We ran AM05 on higher manganese silicide Mn4Si7 (under uniaxial strain of -0.8% in the [001] direction) and found that its calculated bandgap is 0.78 eV. When unstrained Mn4Si7 (P-4c2) is measured, the band gap is 0.6 eV (from intrinsic conduction above 500 C, compositions MnSi1.73 to MnSi1.75).